RuCp2 adsorbed on chlorinated monoclinic HfO2(-111), with 2.3 terminal Cl and 6.9 bridging Cl per nm², coverage 0.76 per nm², intact
functional: r2SCAN+rVV10
remark: not checked against measurements
E_ads (negative for stable adsorption): -0.50 eV

neutral Rh atom interacting with a neutral Ag atom in vacuum, lowest electronic state found, positive if the Ag end is positive
functional: scalar-relativistic r2SCAN
μ at 0.35 Å separation: 1.04 D
μ at 0.4 Å separation: -0.88 D
μ at 0.45 Å separation: -0.96 D
μ at 0.5 Å separation: -1.50 D
μ at 0.6 Å separation: -1.53 D
μ at 0.7 Å separation: -2.13 D

diamond-cubic Ge [Fd-3m, cubic], vacancy-O pair (V_Ge–O_i), at the measured lattice, charge -1, spin 1/2, about Cs symmetry, nucleus: O with 2 Ge at 1.84 Å, part of the defect, 2.89 Å from the atom with the most spin
functional: PBEsol on HSE06 geometries
remark: probably depends on the cell's size; sensitive to the k-mesh
quadrupolar coupling constant χ of oxygen-17: -8.39 MHz
Voronoi atomic spin population ρ: 0.022 electrons

amorphous InZnO_x (In/Zn = 1/3), O atom (neighbours In at 2.11 Å (which has 5 O), Zn at 2.12 Å (4 O), In at 2.17 Å (5 O), In at 2.20 Å (6 O); 2.89 Å from the defect) at an O vacancy (charge +1; the missing O was bonded to 2 In and 2 Zn; nearest metals In at 2.0 Å, Zn at 2.4 Å, In at 2.5 Å, Zn at 2.7 Å and Zn at 2.8 Å)
functional: HSE06 on r2SCAN geometries
remark: a learned potential made the glass; it may ionize in a larger cell; this form is never the stable one in HSE06
local s spin magnetization inside the PAW sphere: 0.008 electrons
p-orbital spin population in the atom's PAW sphere: 0.052 electrons

amorphous InGaZnO4, Ga atom (bonded to 5 O; to 4 O without the defect; 3.17 Å from the defect) at an O vacancy (charge 0; the missing O was bonded to 2 Ga and 1 Zn; nearest metals Ga at 1.1 Å, Zn at 2.1 Å, Ga at 2.8 Å, Ga at 3.0 Å and Ga at 3.2 Å)
functional: LAK on r2SCAN geometries
remark: such values missed their lab check; a learned potential made the glass
gallium-71 quadrupolar coupling C_Q: -12.4 MHz

hydroxylated (010) face of β-phase Ga2O3 with singly coordinated OH at 5.8 nm⁻² and bridging OH at 5.8 nm⁻², band of the bend of OH bonded to Ga (mixed with the bend of OH bonded to two Ga; the 4th highest in wavenumber of 4 such; 2 modes per cell), 1.4 nm² cell
functional: rev-vdW-DF2
remark: such values missed their lab check in r2SCAN+rVV10
intensity-weighted harmonic frequency ΣI_iω_i/ΣI_i: 779 cm⁻¹

the gas-phase reaction AsMe2(OEt) → AsMe2 + OEt
functional: a collision-limit estimate on r2SCAN-D4//PBE0-D3(BJ)
remark: not checked against measurements
upper bound on log10(k∞/s⁻¹) at 200 °C: -10.8
upper bound on log10(k∞/s⁻¹) at 300 °C: -5.5
upper bound on log10(k∞/s⁻¹) at 400 °C: -1.7

the aqueous equilibrium [PbF2(H2O)] ⇌ [PbF2(OH)]⁻ + H⁺
functional: ωB97M-V/C-PCM//B3LYP-D4 with no outer waters and a literature proton hydration energy
remark: the same calculation in ωB97M-V/SMD missed its lab check
negative base-10 logarithm of the acid dissociation constant at 25 °C: 7.6

amorphous Si3N4 surface with 4.3 F atoms and 4.3 NH groups per nm², HfCl4 adsorbed, 1.16 nm² cell, gas at 10 Pa
functional: transition-state theory on ωB97M-V//r2SCAN+rVV10
remark: not checked against measurements; one patch of a glass that a learned potential made; the slab has a lower form
log10 θeq of the intact molecule at 250 °C, neglecting reactions: -3.4

insertion TaI5(g) + SiH2(g) → Ta(SiH2I)I4(g)
functional: ωB97X-D3(BJ)
internuclear separation of the reacting Ta–I bond in the first reactant: 2.61 Å
Mayer bond order in reactant 1 of the Ta–I bond involved in the reaction: 1.26
q_Hirshfeld(Ta) in the first reactant: 0.34 e

Si(100)-(2×1), with one OH and one H on each dimer, and every OH on the same side of the row, O atom (in CH2O2; bonded to H and C) of reacted HCOOH (inserted into a surface Si-Si bond), coverage 0.85 per nm²
functional: r2SCAN+rVV10
remark: other products may be lower
O-H bond distance: 0.97 Å
O-C bond distance: 1.41 Å
height along the surface normal, measured from the adsorbate-free slab's topmost heavy atom: 0.2 Å

t-ZrO2 (space group P42/nmc) with 6.25% Ge placed in adjacent cation planes in turn, the planes perpendicular to c of the polar phase, stress-free, Zr30Ge2O64 cell
functional: r2SCAN+rVV10
Z*(Ge), mean: 3.90 e
Z*(Zr), mean: 5.43 e
Z*(O), mean: -2.67 e